* In3Au2SbP4 (space group Cm): TM density of states within about 0.4 eV of the Fermi level 0.458 states/eV per atom
* Ag$_9$In$_2$Bi (space group #123), neutral In self-interstitial ($\mathrm{In_{i}}$), supercell of 24 atoms: rev-vdW-DF2 density of states within about 0.4 eV of the Fermi level 0.276 states/eV per atom
* Ce2Cu2In (space group P4/mbm): GGA-PBEsol (remark: doubtful: the average over energy may be far from the value at the Fermi level itself, and can even change the other way) density of states within about 0.4 eV of the Fermi level 3.837 states/eV per atom
* CuNiIrS$_4$ (space group #74), substitutional Nb impurity at the Ir site ($\mathrm{Nb_{Ir}}$), site fraction 1/4: r2SCAN meta-GGA density of states within about 0.4 eV of the Fermi level 0.389 states/eV per atom
* V3Ni4Si4 (space group Immm), neutral V vacancy (6-fold site), 33-atom cell: SCAN+rVV10 density of states within about 0.4 eV of the Fermi level 0.601 states/eV per atom, spin polarisation near the Fermi level 24.62 %, largest spin moment on one atom 1.503 μB
* Sr$_6$PtNi (space group #163), substitutional Ir impurity at the Pt site ($\mathrm{Ir_{Pt}}$), site fraction 1/4: r2SCAN meta-GGA density of states within about 0.4 eV of the Fermi level 0.625 states/eV per atom
* WRhNi$_2$ (space group #123): WC density of states within about 0.4 eV of the Fermi level 1.076 states/eV per atom
* La$_8$Sb$_5$Te (space group #82), neutral missing La atom ($\mathrm{V_{La}}$) (site 1 of 2), supercell of 28 atoms: GGA-PBEsol density of states within about 0.4 eV of the Fermi level 0.879 states/eV per atom
* CaFe$_2$SiP (space group #107), neutral missing Si atom ($\mathrm{V_{Si}}$), supercell of 25 atoms: r2SCAN+rVV10 (remark: doubtful: the cells may be in different spin or electronic states, so their differences needn't come from the stated change) density of states within about 0.4 eV of the Fermi level 0.522 states/eV per atom, net spin moment of the cell 9.796 μB
* Sc$_2$ZrZn (space group #123): rev-vdW-DF2 density of states within about 0.4 eV of the Fermi level 1.087 states/eV per atom
* Heusler TiCu$_2$Al: SCAN density of states within about 0.4 eV of the Fermi level 0.389 states/eV per atom
* orthorhombic CaVO$_3$ (space group #62), substitutional Bi impurity at the Ca site ($\mathrm{Bi_{Ca}}$), site fraction 1/8: r2SCAN meta-GGA density of states within about 0.4 eV of the Fermi level 0.371 states/eV per atom, spin polarisation near the Fermi level 97.64 %, largest spin moment on one atom 1.015 μB
* scandium monotelluride (ScTe) (space group #194), substitutional S impurity at the Te site ($\mathrm{S_{Te}}$) (site 2 of 2), with 25% sulfur: r2SCAN meta-GGA (remark: doubtful: the average over energy may be far from the value at the Fermi level itself, and can even change the other way) density of states within about 0.4 eV of the Fermi level 0.684 states/eV per atom
* MoRuAl (space group I4mm): r2SCAN+SOC density of states within about 0.4 eV of the Fermi level 0.479 states/eV per atom
* RhAuCu$_{14}$ (space group #38): r2SCAN+SOC density of states within about 0.4 eV of the Fermi level 0.371 states/eV per atom
* Au5InGe (space group P4/mmm): r2SCAN+SOC density of states within about 0.4 eV of the Fermi level 0.308 states/eV per atom
* Sc$_{12}$FeAl$_3$ (space group #123): optB88-vdW density of states within about 0.4 eV of the Fermi level 1.365 states/eV per atom, spin polarisation near the Fermi level -3.42 %, largest spin moment on one atom 2.485 μB
* Zr$_5$Sc$_3$Si (space group #42): HSE06 hybrid DFT density of states within about 0.4 eV of the Fermi level 0.913 states/eV per atom, energy of mixing from Sc8Si and Zr8Si in the I4/mmm structure 2.060 meV/atom
* Cr3Si-type trimolybdenum silicide: WC density of states within about 0.4 eV of the Fermi level 0.486 states/eV per atom
* Pt$_2$Sn$_3$ (space group #194), substitutional Ge impurity at the Pt site ($\mathrm{Ge_{Pt}}$), with 6.25% germanium: GGA-PBEsol density of states within about 0.4 eV of the Fermi level 0.336 states/eV per atom
* Mg$_9$In$_2$Al (space group #123), substitutional Ca impurity at the Mg site ($\mathrm{Ca_{Mg}}$) (site 1 of 4), site fraction 1/36: GGA-PBEsol density of states within about 0.4 eV of the Fermi level 0.418 states/eV per atom
* TiNb$_2$Si$_3$Ge$_3$ (space group #5): HSE06 hybrid DFT density of states within about 0.4 eV of the Fermi level 0.230 states/eV per atom, shear modulus (Hill average) 135.9 GPa, Young's modulus (Hill average) 320.7 GPa, highest zone-centre vibration of the computed cell 362.0 cm⁻¹, Poisson's ratio (Hill average) 0.180, longitudinal speed of sound in a polycrystal 7.276 km/s
* Y$_2$AuCu$_4$Ga$_3$ (space group #115), neutral missing Cu atom ($\mathrm{V_{Cu}}$) (site 1 of 3), supercell of 30 atoms: r2SCAN meta-GGA density of states within about 0.4 eV of the Fermi level 0.516 states/eV per atom
* CaIrO3 (space group Cmcm), Ga substituting for Ir, 1 in 6: GGA-PBEsol density of states within about 0.4 eV of the Fermi level 0.490 states/eV per atom